Calculated properties

bare In0.5Ga0.5As(110), surface As atom (bonded to Ga and 2 In, and to Si of the adsorbate; 0.5 Å below the adsorbate-free surface's top heavy atom) beside reacted Si2Cl6 (split into Cl5Si2 (on As) and Cl (on Ga)), coverage 0.69 per nm²
functional: r2SCAN on r2SCAN+rVV10 geometries
remark: the alloy is an ordered stand-in; other products may be lower
Q_Bader of As (ground state): -0.89 e
Bader charge of As with the core hole (hole charge included): -0.97 e

gallium monoarsenide, Mg_Ga-As_Ga, defect charge of +1
functional: r2SCAN meta-GGA
Bader charge of one As atom 4.3 Å from the defect center (higher value of the 2 types at that distance): -0.43 e
Ga Bader charge (mean of 4 atoms, 5.3 Å from defect centre): 0.67 e
Bader partial charge q on one gallium atom lying 6.0 Å from the defect center: 0.67 e